First-principles data

## GaAlAs2 [P3m1], +2.4% biaxial strain in the (0001) plane
r2SCAN results
volume: 23.7 A^3/atom

## Zn6As3P [R-3m, No. 166]
PET-MAD-S 1.6 (machine-learned potential) results
bulk modulus B0: 70 GPa

## ZrCuPb2 [P4/nmm]
r2SCAN results
DOS near EF (about ±0.2 eV): 0.486 states/eV per atom

## GaAlAsBi [I2_12_12_1, No. 24], lattice parameters set to GaAlAsSb values
r2SCAN results
θD from the mean sound velocity: 270.8 K